First-principles data

Task: estimate the binary-encounter-Bethe (BEB) theory on G0W0 levels//ωB97X-D3(BJ) result for gaseous StBu (name: tert-butanethiyl radical) (remark: not checked against measurements).
Answer: energy of the electron-impact ionisation cross-section maximum 69 eV

Task: estimate the binary-encounter-Bethe (BEB) theory on G0W0 levels//ωB97X-D3(BJ) result for gaseous CF4 (name: carbon tetrafluoride) (remark: not checked against measurements).
Answer: energy of the electron-impact ionisation cross-section maximum 124 eV

Q: What does binary-encounter-Bethe (BEB) theory on G0W0 levels//ωB97X-D3(BJ) give for gaseous phenol (remark: not checked against measurements)?
A: The energy of the electron-impact ionisation cross-section maximum is 76 eV.

Q: What does binary-encounter-Bethe (BEB) theory on G0W0 levels//ωB97X-D3(BJ) give for gaseous C2F2 (name: difluoroacetylene) (remark: not checked against measurements)?
A: The energy of the electron-impact ionisation cross-section maximum is 100 eV.

Q: What does binary-encounter-Bethe (BEB) theory on G0W0 levels//ωB97X-D3(BJ) give for gaseous PH2(SH) (name: (sulfanyl)phosphine) (remark: not checked against measurements)?
A: The energy of the electron-impact ionisation cross-section maximum is 60 eV.

Task: estimate the binary-encounter-Bethe (BEB) theory on G0W0 levels//ωB97X-D3(BJ) result for gaseous SnMe(OH) (name: hydroxo(methyl)tin) (remark: not checked against measurements).
Answer: energy of the electron-impact ionisation cross-section maximum 67 eV

Task: estimate the binary-encounter-Bethe (BEB) theory on G0W0 levels//ωB97X-D3(BJ) result for gaseous SiH(NiPr2) (name: (diisopropylamido)hydridosilicon) (remark: not checked against measurements).
Answer: energy of the electron-impact ionisation cross-section maximum 69 eV

Task: estimate the binary-encounter-Bethe (BEB) theory on G0W0 levels//ωB97X-D3(BJ) result for gaseous Se(NH2)(OiPr) (name: amido(isopropoxo)selenium) (remark: not checked against measurements).
Answer: energy of the electron-impact ionisation cross-section maximum 73 eV

Task: estimate the binary-encounter-Bethe (BEB) theory on G0W0 levels//ωB97X-D3(BJ) result for gaseous Ga(NCO)3 (name: tris(isocyanato)gallium) (remark: not checked against measurements).
Answer: energy of the electron-impact ionisation cross-section maximum 94 eV

Task: estimate the binary-encounter-Bethe (BEB) theory on G0W0 levels//ωB97X-D3(BJ) result for gaseous GeCl2(CO) (name: carbonyldichlorogermanium) (remark: not checked against measurements).
Answer: energy of the electron-impact ionisation cross-section maximum 68 eV

Task: estimate the binary-encounter-Bethe (BEB) theory on G0W0 levels//ωB97X-D3(BJ) result for gaseous MgCp(NEt2) (name: (cyclopentadienyl)(diethylamido)magnesium) (remark: not checked against measurements).
Answer: energy of the electron-impact ionisation cross-section maximum 70 eV

Q: What does binary-encounter-Bethe (BEB) theory on G0W0 levels//ωB97X-D3(BJ) give for gaseous Si(OH)(OtBu)2 (name: bis(tert-butoxo)(hydroxo)silicon) (remark: not checked against measurements)?
A: The energy of the electron-impact ionisation cross-section maximum is 77 eV.